DFT results

We ran r2SCAN meta-GGA on the (001) surface of TaReC (P4/nmm) and found that its surface energy is 1.90 J/m². We ran r2SCAN meta-GGA on P2 Pd15(11-23) (R-3) and found that its surface energy is 1.53 J/m². When Co4 Ge1 Mn3(112) (I4/mmm) is calculated with RPBE, the surface energy is 2.06 J/m². When As4 Te4(10-1) (P2₁/c) is calculated with r²SCAN+rVV10, the surface energy is 0.24 J/m². We ran r2SCAN meta-GGA on Ni3 P4 Pr2(102) (P-4m2) (no spin) and found that its surface energy is 1.22 J/m². When Au7 Hg1(110) (Fm-3m) is calculated with r²SCAN+rVV10, the surface energy is 1.19 J/m². When Ca35 N12 Ta1 Te18(1-10) (P1) is calculated with r²SCAN+rVV10 (remark: may be polar), the surface energy is 0.89 J/m². We ran r2SCAN meta-GGA on the (310) surface of CuRh2Te4 (Fd-3m) and found that its surface energy is 0.69 J/m².